DFT results

r2SCAN predicts that Ba-doped m-HfO2 (P21/c), 6.25 cat% Ba, with 3.12% compensating O vacancies (in-plane lattice fixed to the polar phase's (111) plane at 0% biaxial strain, most stable orientation of this phase, one Hf30Ba2O62 special quasirandom structure) (remark: not checked against measurements; the monoclinic phase is strongly distorted) has a computed band gap (counting any defect levels) of 4.27 eV.
PBEsol predicts that rock salt GaN with Be on 16.7% of the cation sites and Hf on 16.7% of the cation sites (stress-free, one quasi-random Ga32Be8Hf8N48 cell) (remark: the same calculation in HSE06 missed its lab check) has a computed band gap (counting any defect levels) of 1.91 eV.
rev-vdW-DF2 with spin-orbit coupling predicts that a bilayer of GaSe-type GaInS2 (S-Ga-In-S from the bottom) on GaSe in AbbA BaaB stacking (stacking listed bottom to top, anions in uppercase, layers strained to a common in-plane lattice constant) (remark: not checked against measurements) has a computed band gap of 1.23 eV.
HSE06 on r²SCAN+rVV10 geometries predicts that wurtzite AlN with Sb on 4.17% of the cation sites (stress-free, one quasi-random Al46Sb2N48 cell) (remark: this method missed its lab check) has a computed band gap (counting any defect levels) of 2.97 eV.
HSE06 on r²SCAN+rVV10 geometries predicts that gallium- and lanthanum-codoped wurtzite AlN, with 4.17% and 4.17% of cation sites occupied, respectively (0 GPa, one Al44Ga2La2N48 quasirandom supercell, lowest of the unconstrained ferroelectric switching paths found, 48 formula units) has a computed band gap (at the transition state) of 4.26 eV.
r²SCAN+rVV10 gives 2D NbOI2 (monolayer, NbOI2 prototype) (subjected to +1% biaxial strain, after structural optimization of a polar input geometry) (remark: not checked against measurements) a computed band gap of 1.19 eV.
HSE06 on r²SCAN+rVV10 geometries gives polar orthorhombic (Pca21) Hf0.5Zr0.5O2 with C on 1.56% of the anion sites and compensating vacancies on 1.56% of the O sites (stress-free, one quasi-random Hf16Zr16CO62 cell, uniform polarization reversal with oxygen crossing the cation planes, through Pbcm) a computed band gap (at the transition state) of 2.68 eV.
HSE06 on r²SCAN+rVV10 geometries gives wurtzite-structure ZnO with 4.17% cation-site occupancy by hafnium and 4.17% charge-compensating metal-site vacancies (0 GPa, one Zn44Hf2O48 quasirandom supercell, lowest of the unconstrained ferroelectric switching paths found, 48 formula units) a computed band gap (at the transition state) of 2.65 eV.
r²SCAN+rVV10 gives polar orthorhombic (Pca21) ZrO2 with Nd on 6.25% of the cation sites and compensating vacancies on 1.56% of the O sites ((001) film at 0% biaxial strain, one quasi-random Zr30Nd2O63 cell) (remark: not checked against measurements; 4f levels left out) a computed band gap (counting any defect levels) of 3.75 eV.
HSE06 on r²SCAN+rVV10 geometries gives tetragonal (P42/nmc) ZrO2 with Sc on 12.5% of the cation sites and compensating vacancies on 3.12% of the O sites (clamped to the polar phase's (001) plane at +2% biaxial strain, in its own lowest orientation, one quasi-random Zr28Sc4O62 cell) (remark: not checked against measurements; the tetragonal cell is distorted, and is tetragonal only on average) a computed band gap (counting any defect levels) of 5.36 eV.
HSE06 on r²SCAN+rVV10 geometries gives Ga-doped antipolar orthorhombic Pbca Hf0.25Zr0.75O2 with 12.5% Ga on the cation sites and 3.12% charge-compensating O vacancies on the O sites (zero stress, one Zr21Hf7Ga4O62 special quasirandom structure (SQS)) (remark: not checked against measurements) a computed band gap (counting any defect levels) of 5.35 eV.
HSE06 on r²SCAN+rVV10 geometries predicts that zinc- and fluorine-doped TiO2 of the α-PbO2 type (1 Zn in place of titanium and 2 F in place of oxygen in 16 formula units) (relaxed to zero stress, lowest-energy configuration sampled, SG C2) (remark: not checked against measurements; the α-PbO2-type cell's phonons weren't tested) has a computed band gap of 4.27 eV.
HSE06 on r²SCAN+rVV10 geometries predicts that beryllium- and silicon-codoped wurtzite AlN, with 25% and 25% of cation sites occupied, respectively (0 GPa, one Al24Be12Si12N48 quasirandom supercell, lowest of the unconstrained ferroelectric switching paths found, 48 formula units) has a computed band gap (at the transition state) of 4.87 eV.
DD-PBE0 on r²SCAN+rVV10 geometries gives Sr5Ti4O13 in the Ruddlesden-Popper structure ((001) film clamped to the lattice of LaNiO3, space group Ccce) (remark: not checked against measurements) a computed band gap of 3.61 eV.
r2SCAN predicts that cation-deficient rocksalt Zn0.67Mg0.33O with 12.5% In and 6.25% compensating vacancies on the cation sublattice (zero stress, one Zn23Mg16In6O48 special quasirandom structure (SQS)) (remark: the same calculation in HSE06 missed its lab check) has a computed band gap (counting any defect levels) of 2.01 eV.
LDA gives lutetium-doped Hf0.5Zr0.5O2 in the polar Pca2_1 phase, Lu on 6.25% of cation sites with compensating V_O on 1.56% of O sites (in-plane lattice fixed to the polar phase's (111) plane at -2% biaxial strain, most stable orientation of this phase, one Hf15Zr15Lu2O63 special quasirandom structure) (remark: not checked against measurements) a computed band gap (counting any defect levels) of 3.32 eV.